According to r2SCAN, BaMgIn<sub>2</sub>Ge (Imm2) has a g(E<sub>F</sub>) of 0.27 per eV per atom.
According to r2SCAN, ScTiRh<sub>2</sub> (P4/mmm) has a g(E<sub>F</sub>) of 0.93 per eV per atom.
At the r2SCAN level, BaCa<sub>4</sub>Au<sub>4</sub> (P4<sub>2</sub>/n) shows a g(E<sub>F</sub>) of 0.73 per eV per atom.
According to r2SCAN, BaPt<sub>6</sub>Al<sub>12</sub> (R-3m) has a g(E<sub>F</sub>) of 0.18 per eV per atom.
At the r2SCAN level, BaAg2Sn2 (P4/nmm) shows a g(E<sub>F</sub>) of 0.46 per eV per atom.
At the r2SCAN level, TaRuRhIn (F-43m) shows a g(E<sub>F</sub>) of 0.50 per eV per atom.
According to r2SCAN, Mg<sub>4</sub>PdZn<sub>2</sub> (R-3m) has a g(E<sub>F</sub>) of 0.31 per eV per atom.
At the r2SCAN level, Y<sub>2</sub>CoIrAl<sub>4</sub> (Amm2) shows a g(E<sub>F</sub>) of 0.66 per eV per atom.
According to r2SCAN, LaCu<sub>2</sub>Al<sub>10</sub> (Fmmm) has a g(E<sub>F</sub>) of 0.40 per eV per atom.
According to r2SCAN, BaNiS<sub>2</sub> (P4/nmm) has a g(E<sub>F</sub>) of 0.30 per eV per atom.
According to r2SCAN, La<sub>3</sub>Rh<sub>2</sub>PtSn<sub>3</sub> (P-62m) has a g(E<sub>F</sub>) of 0.51 per eV per atom.
According to r2SCAN, Cu10Si3 (P63/m) has a g(E<sub>F</sub>) of 0.20 per eV per atom.
According to r2SCAN, Nb<sub>8</sub>RhSi<sub>2</sub>Sb<sub>4</sub> (I-42m) has a g(E<sub>F</sub>) of 0.52 per eV per atom.
At the r2SCAN level, Y<sub>8</sub>GaSe<sub>4</sub>S<sub>3</sub> (R-3m) shows a g(E<sub>F</sub>) of 0.26 per eV per atom.
At the r2SCAN level, Nb<sub>2</sub>MoIr (P4/mmm) shows a g(E<sub>F</sub>) of 0.74 per eV per atom.
According to r2SCAN, LaMg<sub>2</sub>Ga<sub>6</sub> (P6/mmm) has a g(E<sub>F</sub>) of 0.36 per eV per atom.
According to r2SCAN, Hf<sub>2</sub>NiC (Cmcm) has a g(E<sub>F</sub>) of 0.40 per eV per atom.
At the r2SCAN level, ScAuGa2 (P4/mmm) shows a g(E<sub>F</sub>) of 0.37 per eV per atom.
At the r2SCAN level, Co<sub>5</sub>Pt<sub>4</sub> (I4/mmm) shows a g(E<sub>F</sub>) of 0.56 per eV per atom.
According to r2SCAN+rVV10, Rb<sub>2</sub>RhBr<sub>2</sub>Cl<sub>4</sub> (I4/mmm) has a g(E<sub>F</sub>) of 0.54 per eV per atom.
According to r2SCAN, Sc<sub>3</sub>Zn<sub>3</sub>Al (Imm2) has a g(E<sub>F</sub>) of 0.61 per eV per atom.
According to r2SCAN, Zr<sub>8</sub>VSn<sub>2</sub> (Immm) has a g(E<sub>F</sub>) of 0.80 per eV per atom.
At the r2SCAN level, Ni<sub>8</sub>PdP<sub>2</sub> (P-1) shows a g(E<sub>F</sub>) of 0.86 per eV per atom.
At the r2SCAN level, Sc3Fe2Sn4 (C2/m) shows a g(E<sub>F</sub>) of 0.45 per eV per atom.